First-principles data

Within DFT-LDA, ordered GaP0.75As0.25 in P-4m2, tetragonal ((001)-plane biaxial strain: -1.6%) is found to have a ΔE vs. the undeformed cell of 4.766 meV atom⁻¹ and an average in-plane stress (σxx + σyy)/2 (tensile > 0) of -2.354 GPa. Within GGA-PBEsol, PtRh2Ru3 in P3m1, trigonal ((0001)-plane biaxial strain: -1%) (remark: doubtful: it includes the strain energy of another functional's geometry) is found to have a ΔE vs. the undeformed cell of 10.99 meV atom⁻¹. tetragonal FLaO (-3.6% strain applied along the [110] axis) was studied in MACE-MPA-0 (machine-learned potential), where its ΔE vs. the undeformed cell equals 11.40 meV atom⁻¹ and its uniaxial stress (tension positive) equals -6.206 GPa. rhombohedral Cr2Se3 in R-3, rhombohedral ((0001)-plane biaxial strain: +2.4%) was studied in SevenNet-l3i5 (machine-learned potential), where its ΔE vs. the undeformed cell equals 7.568 meV atom⁻¹ and its average in-plane stress (σxx + σyy)/2 (tensile > 0) equals 2.455 GPa. Within MACE-MPA-0 (machine-learned potential), Sr2RuSnO6 in I4/m (+1.2% uniaxial strain along [100]) (remark: not the ground state) is found to have a ΔE vs. the undeformed cell of 0.870 meV atom⁻¹ and a uniaxial stress (tension positive) of 1.747 GPa. Pt2Mo-type Ni2V in Immm, orthorhombic (-3% strain applied along the [010] axis) was studied in MACE-MPA-0 (machine-learned potential), where its ΔE vs. the undeformed cell equals 3.296 meV atom⁻¹ and its uniaxial stress (tension positive) equals -2.769 GPa. CaC2-type C2Sr (-1.5% strain applied along the [110] axis) was studied in GGA-PBEsol, where its ΔE vs. the undeformed cell equals 1.298 meV atom⁻¹ and its uniaxial stress (tension positive) equals -1.507 GPa. NaSn2As2 in R-3m (+0.75% biaxial strain in the (0001) plane) was studied in PET-OMAD-S (machine-learned potential), where its ΔE vs. the undeformed cell equals 0.905 meV atom⁻¹ and its average in-plane stress (σxx + σyy)/2 (tensile > 0) equals 0.733 GPa. Al5Zn2 in C2/m, monoclinic ((001)-plane biaxial strain: -1.5%) was studied in MACE-MPA-0 (machine-learned potential), where its ΔE vs. the undeformed cell equals 2.084 meV atom⁻¹ and its average in-plane stress (σxx + σyy)/2 (tensile > 0) equals -1.391 GPa. Within GGA-PBE, Li2ZnOSe in P4/mmm (-1.2% uniaxial strain along [100]) is found to have a ΔE vs. the undeformed cell of 0.666 meV atom⁻¹ and a uniaxial stress (tension positive) of -1.251 GPa. ordered Ga0.5Al0.5As0.5Sb0.5 in P3m1, trigonal ((0001)-plane biaxial strain: +0.8%) was studied in PET-OMat-S (machine-learned potential), where its ΔE vs. the undeformed cell equals 1.304 meV atom⁻¹ and its average in-plane stress (σxx + σyy)/2 (tensile > 0) equals 0.971 GPa. Within PET-OMat-S (machine-learned potential), IrPt7 in Cmmm, orthorhombic (-1.5% biaxial strain in (001), no Poisson relaxation) is found to have a ΔE vs. the undeformed cell of 11.38 meV atom⁻¹ and an average in-plane stress (σxx + σyy)/2 (tensile > 0) of -7.933 GPa. Sn6SSe2Te3 in C2/m (+2% biaxial strain in the (001) plane) was studied in PET-OMAD-S (machine-learned potential), where its ΔE vs. the undeformed cell equals 3.655 meV atom⁻¹ and its average in-plane stress (σxx + σyy)/2 (tensile > 0) equals 1.009 GPa. Within PET-MAD-S 1.6 (machine-learned potential), AsBrZn2 in P3m1, trigonal ((11-20)-plane biaxial strain: +1.5%) is found to have a ΔE vs. the undeformed cell of 1.956 meV atom⁻¹ and an average in-plane stress (σxx + σyy)/2 (tensile > 0) of 0.781 GPa. AgBaGeLiSe4 in I-4, tetragonal (+3% strain applied along the [001] axis) was studied in WC, where its ΔE vs. the undeformed cell equals 2.019 meV atom⁻¹ and its uniaxial stress (tension positive) equals 0.797 GPa. Si3Ge2Sn in Imm2 (-2.4% biaxial strain in the (001) plane) was studied in PET-OMAD-S (machine-learned potential), where its ΔE vs. the undeformed cell equals 9.459 meV atom⁻¹ and its average in-plane stress (σxx + σyy)/2 (tensile > 0) equals -2.804 GPa. Within PET-OMat-S+D3(BJ) (machine-learned potential), Al6As6GaSb in R3m, rhombohedral ((0001)-plane biaxial strain: -0.5%) is found to have a ΔE vs. the undeformed cell of 0.558 meV atom⁻¹ and an average in-plane stress (σxx + σyy)/2 (tensile > 0) of -0.751 GPa. Within SevenNet-0 (machine-learned potential), Ge2InSbTe5 in Cm, monoclinic ((100)-plane biaxial strain: +1.5%) is found to have a ΔE vs. the undeformed cell of 2.649 meV atom⁻¹ and an average in-plane stress (σxx + σyy)/2 (tensile > 0) of 0.835 GPa. Within PET-OMAD-S (machine-learned potential), NbRu3TaTi in Pmm2, orthorhombic (-2.25% biaxial strain in (001), no Poisson relaxation) is found to have a ΔE vs. the undeformed cell of 24.85 meV atom⁻¹ and an average in-plane stress (σxx + σyy)/2 (tensile > 0) of -12.47 GPa. An atomically thin sheet of CrSe4Ta (uniaxial Δa/a0 = -0.8%, with a the shortest lattice vector) was studied in MACE-MPA-0 (machine-learned potential), where its ΔE vs. the undeformed cell equals 0.426 meV atom⁻¹ and its σ2D (uniaxial, tensile positive) equals -0.475 N/m. Within PET-OMat-S (machine-learned potential), Fe4Ni3Pt in C2/m, monoclinic ((001)-plane biaxial strain: +1%) is found to have a ΔE vs. the undeformed cell of 2.769 meV atom⁻¹ and an average in-plane stress (σxx + σyy)/2 (tensile > 0) of 3.608 GPa. Within PBE+rVV10L, ordered SnSe0.5Te0.5 in Amm2, orthorhombic ((001)-plane biaxial strain: -1.5%) is found to have a ΔE vs. the undeformed cell of 5.111 meV atom⁻¹ and an average in-plane stress (σxx + σyy)/2 (tensile > 0) of -1.921 GPa. Within SevenNet-0+D3(BJ) (machine-learned potential), CrMoS4 in P-6m2, hexagonal ((0001)-plane biaxial strain: +1.2%) is found to have a ΔE vs. the undeformed cell of 3.272 meV atom⁻¹ and an average in-plane stress (σxx + σyy)/2 (tensile > 0) of 2.584 GPa. Within GGA-PBE, Cu2O in Pn-3m, cubic (-0.75% strain applied along the [001] axis) is found to have a ΔE vs. the undeformed cell of 0.093 meV atom⁻¹ and a uniaxial stress (tension positive) of -0.179 GPa.